Calculated properties

Formula & Symmetry & System & Functional & Remark & Result \\
\hline
wurtzite GaN & P63mc & interstitial F, charge 0, spin 1/2, about Cs symmetry, nucleus: Ga with 4 N at 1.93 to 1.95 Å, 4.1 Å from the atom with the most spin, mean of 2 alike & HSE06 & this charge is never the stable one; the sign means little, as η is near 1 & nuclear quadrupole coupling constant (NQCC) of gallium-69 -1.42 MHz; η 0.92 \\
InGaZnO4 & P2/m & vacancy of Zn next to interstitial H, Ga and Zn ordered in rows, charge 0, spin 1/2, about C1 symmetry, nucleus: Ga with 5 O at 1.87 to 2.11 Å, 1.89 Å from the atom with the most spin & r2SCAN on HSE06 geometries & this charge is never the stable one & nuclear quadrupole coupling constant (NQCC) of gallium-69 -11.5 MHz; N↑ − N↓ in the atom's Voronoi cell -0.011 electrons \\
beta-Ga$_2$O$_3$ & C2/m, no. 12 & Mg replacing Ga (Mg$_{Ga}$), charge 0, spin 1/2, on the Ga site with 6 O at a mean 2.00 Å, about C1 symmetry, nucleus: Ga with 4 O at 1.81 to 1.92 Å, 1.92 Å from the atom with the most spin & HSE06 & - & nuclear quadrupole coupling constant (NQCC) of gallium-69 34.1 MHz; η 0.27; N↑ − N↓ in the atom's Voronoi cell -0.006 electrons; s-orbital spin population in the atom's PAW sphere -0.004 electrons; p contribution to the site's PAW-sphere spin magnetisation -0.010 electrons; N$_d$↑ − N$_d$↓ in the atom's PAW sphere 0.005 electrons \\